DFT results

Crystal  Space group  System  lab value  Functional  Remark  Result
CuAl₂  P3̄m1  (101̄0) face, 5.0 Å thick  bulk CuAl2 (CuAl2 type, I4/mcm): band gap 0 eV (a metal, no gap)  GGA-PBEsol  -  calculated band gap 0.00 eV
BiAlV  P3₁12  (0001) face, 12.1 Å thick  -  vdW-DF-cx  doubtful  surface energy 0.93 J/m2
MoCr₂Si  Ama2  -  -  MACE-MPA-0 (machine-learned potential)  -  shear modulus (Hill average) 118.7 GPa; Young's modulus (Hill average) 305.8 GPa; highest zone-centre vibration of the computed cell 309.9 cm⁻¹; energy of mixing from Cr3Si and Mo3Si in the Pm-3n structure 74.55 meV/atom; Poisson's ratio (Hill average) 0.288; longitudinal speed of sound in a polycrystal 7.288 km/s
α-quartz GeO₂  -  Bi substituting for Ge, doped with 16.7% bismuth  -  GGA-PBEsol  -  lattice constant a 4.982 Å; lattice constant c 6.044 Å; mean distance from the doped site to its 4 nearest neighbours 2.139 Å; change in volume per atom 6.602 %